crystal & case & functional & remark & result \\
\hline
an extra F atom in amorphous Ru37Ta37N26 & in one cell, at the highest saddle of the easiest endless path, with nearby atoms Ta 2.07, Ta 2.13, Ru 2.14, Ru 2.24 Å away, without zero-point energy & RPBE on rescaled r2SCAN geometries & not checked against measurements; for H in metallic glasses such barriers are mostly above the measured ones; a learned potential made the glass & per-atom permeation barrier relative to gaseous F$_{2}$ 0.80 eV; diffusion activation energy E$_{D}$ 2.87 eV \\
additional N atom in a-Al$_{60}$Ti$_{40}$ & in one cell, at the highest saddle of the easiest endless path, with nearby atoms Al 1.86, Al 1.92, Ti 1.97, Ti 2.00, Ti 2.49 Å away, without zero-point energy & PBEsol on rescaled r2SCAN geometries & not checked against measurements; for H in metallic glasses such barriers are mostly above the measured ones; a learned potential made the glass & per-atom permeation barrier relative to gaseous N$_{2}$ -1.11 eV; diffusion activation energy E$_{D}$ 2.08 eV \\